First-principles data

[PBEsol at r2SCAN's lattice] diamond cubic Si (#227), O-Pt pair (O_i–Pt_Si), charge 0, Cs symmetry, local vibrational mode: the 2nd highest of 2, mostly of atoms other than the defect's O: harmonic wavenumber (64-site cell, one k-point) = 571 cm-1
[DFT (r2SCAN)] C (#227), single vacancy (VC), net magnetization 1 μB (q = +1), 0 μB (q = 0) (remark: the spin is unsure; may be a broken-symmetry spin state; this method missed its lab check): transition level above valence band (+1/0) = 0.38 eV, transition level below conduction band (+1/0) = 3.97 eV
[HSE06+D3(BJ)//r2SCAN+rVV10] Al_4 cluster on α-Al2O3(0001) hydroxylated with 15.3 bridging OH per nm², non-reacted adsorption configuration (remark: the same calculation in r2SCAN+rVV10 missed its lab check; may include a change of the surface itself; the flat form isn't level): energy of the heaped or upright form less the flat-lying form = -0.91 eV
[hybrid DFT (HSE06)] 3C-SiC (#216), B-B pair (BSi–BSi), lowest-energy configuration for each charge state (remark: the pair may not be bound; not checked against measurements): lowest principal value of the elastic dipole (positive if it expands the crystal) (charge -2, Fermi level at the valence band top) = -17.5 eV, middle principal value of the elastic dipole (positive if it expands the crystal) (charge -2, Fermi level at the valence band top) = -17.4 eV, highest principal value of the elastic dipole (positive if it expands the crystal) (charge -2, Fermi level at the valence band top) = -17.1 eV
[DD-PBE0 on HSE06 geometries] wurtzite GaN (P63mc), Si on Ga's site next to a vacancy of Ga, charge 0, spin 1, about C1 symmetry (remark: the ground state is unsure): net spin on all the Ga atoms = -0.02 electrons, net spin on all the N atoms = 2.02 electrons, net spin on all the Si atoms = 0.00 electrons
[r2SCAN+rVV10] vitreous La2Si2O7, reaction La-O + H2O → La-OH + H-O of one molecule with one La-O bond, at the barrier top, for one 2.16 Å bond chosen for a low TS, joining the attacked La (6 O neighbours) and the leaving O (3 La neighbours, at 127° and 138° to the bond) (remark: a learned potential made the glass; the attacked bond doesn't fully break; a higher saddle may lie on the way): imaginary wavenumber with the rest of the glass held still = 222 cm-1, distance from the attacked La to the leaving O = 2.40 Å, distance from the attacked La to the molecule's O = 2.50 Å, distance from the molecule's O to the transferred H = 1.27 Å, distance from the leaving O to the transferred H = 1.15 Å
[r2SCAN-D4//ωB97X-D3(BJ)] the gas-phase ion-pair formation e⁻ + Mg(SH) → Mg⁺ + SH⁻ + e⁻ (remark: not checked against measurements): thermochemical threshold energy at 0 K = 7.41 eV
[RPBE//rev-vdW-DF2] PH3 on Al/Ni-terminated NiAl(110) (remark: the same calculation in rev-vdW-DF2 missed its lab check on binding energies): harmonic free energy of adsorption at 10 Pa (200 °C) = 0.70 eV, harmonic free energy of adsorption at 10 Pa (300 °C) = 0.92 eV, harmonic free energy of adsorption at 10 Pa (400 °C) = 1.15 eV
[ωB97M-V//ωB97X-D3(BJ)] gas-phase ion-pair formation e⁻ + TeCl(NMe2) → Te(NMe2)⁺ + Cl⁻ + e⁻ (remark: not checked against measurements; spin-contaminated): thermochemical threshold energy at 0 K = 6.68 eV
[LAK on r2SCAN geometries] a-In–Ga–Zn–O with cation ratio In:Ga:Zn = 3:1:2, Zn atom (bonded to 4 O; 3.55 Å from the defect) at an O vacancy (charge 0; the missing O was bonded to 3 In and 1 Zn; nearest metals Zn at 1.5 Å, In at 2.0 Å, In at 2.4 Å, In at 2.7 Å and In at 3.4 Å) (remark: such values missed their lab check; a learned potential made the glass; includes a lasting rearrangement of the glass): quadrupole coupling C_Q of ⁶⁷Zn = -30.6 MHz
[TASK on r2SCAN geometries] crystalline InP (F-43m) containing 6.25 C_P impurities per hundred P sites (1.2×10²¹ cm⁻³), periodically arranged neutral impurities, cell dimensions from r2SCAN+rVV10 for the undoped crystal, no spin-orbit interaction (remark: the same calculation in HSE06 missed its lab check): calculated change in the band gap on doping (between the host-like band edges) = -0.262 eV
[DFT (r2SCAN)] added oxygen atom in amorphous Ta2N, average over structural realizations (remark: not checked against measurements; the glass itself settled at a site, which makes this unsure; a most stable site has a host atom moved to another place, and a lower one may have been missed; a learned potential made the glass): zero-point correction to the solution energy at the most stable site (from triplet O2 gas) = 0.03 eV, zero-point correction to the activation energy of diffusion = 0.00 eV
[HISS] an O vacancy with 2 N in place of 2 O beside it near the interface of amorphous SiO2 on amorphous InGaZnO4, 1.3 Å into the amorphous InGaZnO4 from interface 1 (remark: one site in one model; a metastable level in HSE06; the same calculation in HSE06 missed its lab check): transition level above valence band of amorphous InGaZnO4 (+1/0) = 2.24 eV
[ωB97M(2) with measured sublimation enthalpies and rev-vdW-DF2's formation energy of the solid] reaction Cu(hfac)2(g) + 2 [AlI3]2(g) + 4 H2(g) → CuAl2(s) + 2 Al(hfac)I2(g) + 8 HI(g), hfac: hexafluoroacetylacetonate (remark: the same calculation in ωB97M-V missed its lab check): reaction enthalpy at 298 K = 4.49 eV
[DFT (r2SCAN)] cubic Y2O3, interstitial Ar (Ar_i) (remark: the guest may have taken a host atom's site): Bader charge of the Ar atom (defect charge +2) = -0.04 e
[DFT (LDA)] wz-AlN:Mg,Ti with 16.7% Mg and 16.7% Ti as percentages of all cation sites, (0001) layer biaxially strained by -3%, one quasi-random Al32Mg8Ti8N48 structure, one polar domain (remark: the same calculation in r2SCAN+rVV10 missed its lab check): piezoelectric constant d33,f of a clamped film (along its normal) = 3.68 pm/V
[ωB97M-V//ωB97X-D3(BJ)] the gas-phase dissociative electron attachment e⁻ + CHF=CF → C2HF⁻ + F, parent molecule: 1,2-difluorovinyl radical (remark: not checked against measurements): thermochemical threshold energy at 0 K = 2.64 eV
[r2SCAN+rVV10] freestanding (0001)-oriented film of wurtzite ZnO (P63mc, 6 cation layers thick), 2 by 2 cell, the positive face taking up 2 Cl⁻ and the negative face the same number of H⁺ for every 36 Å² (remark: not checked against measurements; sensitive to the arrangement of H): vacuum level at the polarization's positive face minus that at its negative face = 2.43 eV
[DFT (r2SCAN)] amorphous InZnO_x (In/Zn = 1/2), O atom (bonded to 1 In and 3 Zn; 3.29 Å from the defect) at interstitial H (charge +1; as a hydroxyl; nearest metals Zn at 2.3 Å, Zn at 2.4 Å, In at 2.4 Å, Zn at 2.4 Å and In at 2.8 Å) (remark: not checked against measurements; a learned potential made the glass; without the cell's charged background, about 0.2 eV higher per unit of positive charge; with the core hole its sign may differ): initial-state O 1s binding-energy shift (relative to its element's mean in the defect-free film) = -0.16 eV, initial-state O 1s binding-energy shift (relative to the same atom without the defect) = 0.04 eV
[DFT (r2SCAN)] monoclinic ZrO2 (P21/c), Cl on O's site next to F on O's site, charge +2, on the O site with 3 Zr at 2.05 to 2.16 Å (remark: such values missed their lab check, which had only other elements): initial-state Zr 3d binding-energy shift from the perfect crystal (one atom 2.0 Å from the defect's centre) = 0.54 eV, initial-state Zr 3d binding-energy shift from the perfect crystal (one atom 2.3 Å from the defect's centre) = 0.64 eV, initial-state Zr 3d binding-energy shift from the perfect crystal (one atom 2.7 Å from the defect's centre) = 0.64 eV, initial-state Zr 3d binding-energy shift from the perfect crystal (one atom 3.3 Å from the defect's centre) = 0.38 eV, initial-state Zr 3d binding-energy shift from the perfect crystal (one atom 3.9 Å from the defect's centre) = 0.55 eV
[PBE0-D3(BJ)/SMD//B3LYP-D4] aqueous Si(NH2)3-NHBH2 + F⁻ reaction (Si–N cleavage, SiBN cluster model), associative pathway, 3 additional explicit waters, etchant concentration 1 mol/L (remark: this method missed its lab check; the change with temperature is unreliable; ωB97M-V's Si-N barriers are far below those from measured etch rates): log10 of the Eyring rate per bond in s⁻¹ (80 °C, 1 mol/L of etchant) = -5.1
[r2SCAN-D4//PBE0-D3(BJ)] gas-phase reaction CH2CCHCCH → CHCCHCCH + H (remark: not checked against measurements): reaction enthalpy at 298 K = 339.3 kJ/mol
[DFT (r2SCAN)] amorphous InGaZnO4 of low density (4.75 g/cm³), Zn atom (neighbours O at 1.94, 1.96 and 1.98 Å; H at 1.64 Å; nearest metal Zn at 2.85 Å; 1.64 Å from the defect) at interstitial H (charge -1; as H on metal; nearest metals Zn at 1.6 Å, In at 2.1 Å, Zn at 2.1 Å, Ga at 3.0 Å and In at 3.2 Å) (remark: not checked against measurements; a learned potential made the glass; usually not the lowest form at this charge; without the cell's charged background, about 0.2 eV higher per unit of positive charge; with the core hole its sign may differ): initial-state Zn 1s binding-energy shift (relative to its element's mean in the defect-free film) = 0.19 eV, initial-state Zn 1s binding-energy shift (relative to the same atom without the defect) = -0.09 eV
[transition-state theory on rev-vdW-DF2//r2SCAN+rVV10] methylated a-SiO2 (SiOCH model) with 2.8 Si-CH3 and 1.4 OH per nm², reaction O-H* + AsH3 → O-AsH2* + H2, 1.45 nm² periodic slab, gas held at 10 Pa (remark: this method missed its lab check on sticking probabilities; one patch of a glass that a learned potential made; the slab may have a lower form): log10 of the net rate per site in s⁻¹, ignoring competing reactions (150 °C) = -24.2, log10 of the net rate per site in s⁻¹, ignoring competing reactions (250 °C) = -19.5, log10 of the net rate per site in s⁻¹, ignoring competing reactions (350 °C) = -16.2, log10 of the net rate per site in s⁻¹, ignoring competing reactions (450 °C) = -13.8
[DFT (r2SCAN)] rhombohedral perovskite LaAlO3, vacancy on the O sublattice (VO), lowest-energy configuration for each charge state (remark: rough, as the host's stress is far from linear; the supercell may bias an open shell's anisotropy; not checked against measurements): slope of the formation energy with tensile biaxial strain in the (001) plane (charge +1, Fermi level at the valence band top) = 23 meV/%, slope of the formation energy with tensile strain under uniaxial stress along [100] (charge +1, Fermi level at the valence band top, minimum over orientations) = -21 meV/%, slope of the formation energy with tensile strain under uniaxial stress along [100] (charge +1, Fermi level at the valence band top, maximum over orientations) = 18 meV/%
[ωB97X-D3(BJ)] the transition state of the gas-phase protolysis WCl5 + N2H4 → W(NH2NH)Cl4 + HCl, doublet path, step 1 of 2: W-Cl distance (bond that the reaction breaks) = 3.40 Å, W-Cl Mayer bond order (bond that the reaction breaks) = 0.21, H-N distance (bond that the reaction breaks) = 1.05 Å, H-N Mayer bond order (bond that the reaction breaks) = 0.82, W-N distance (bond that the reaction forms) = 2.14 Å, W-N Mayer bond order (bond that the reaction forms) = 1.26
[HSE06 on r2SCAN+rVV10 geometries] IL-type (ilmenite) RbTaO3, no external stress (remark: not checked against measurements; the ilmenite-type cell's phonons weren't tested): energy relative to the perovskite phase = -286.1 meV per formula unit
[rev-vdW-DF2] O/Cu(111), 2.0 O atoms per nm², energetically preferred site: vibrational frequency of O in the fixed host (lowest of three modes) = 366 cm⁻¹, vibrational frequency of O in the fixed host (middle of three modes) = 372 cm⁻¹, vibrational frequency of O in the fixed host (highest of three modes) = 444 cm⁻¹
[r2SCAN+rVV10] polar Pca2₁ phase of Hf0.5Zr0.5O2 with 3.12 cat.% Mg and compensating vacancies on 1.56% of O sites, (111) epitaxial film, 0% biaxial strain, alloy modeled by one Zr16Hf15MgO63 SQS: effective coordination number of O = 3.4, mean bond length of O = 2.135 Å
[hybrid DFT (HSE06)] a-HfO2/a-InGaZnO4 interface with a nearby oxygen vacancy, 6.7 Å into the amorphous InGaZnO4 from interface 2, total charge 0, reaction: the O vacancy + H2 → 2 H on its cations (remark: one path at one site in one model; may include a change elsewhere in the stack; the reactants have a lower arrangement; not checked against measurements): forward barrier = 0.78 eV
[LAK on r2SCAN geometries] crystalline InGaZnO4 (R3m) at a substitutional Tl doping level of 1.4×10²¹/cm³ (In-site fraction 11.1%), host crystal with unmixed Ga and Zn layers at its undoped r2SCAN lattice constants, regularly spaced neutral dopants, without spin-orbit effects (remark: not checked against measurements): dopant scattering potential for electrons (rms matrix element times cell volume, between states 0.73 Å⁻¹ apart and 1.51 eV from the band edge) = 140 eV Å³
[HISS] dangling bond on a silicon atom with two Si and one O nearest neighbors, in the vicinity of the interface of the Si(001)/SiO2/HfO2 stack, 0.6 Å into the Si from interface 1, the upper (001) face of Si against SiO2, total charge 0, reaction: Si• + HF → Si-F + H (remark: one path at one site in one model; the molecule starts bonded to another atom; the released atom ends up bonded, not free; not checked against measurements): forward barrier = 2.03 eV, reaction energy (final less initial state) = 0.16 eV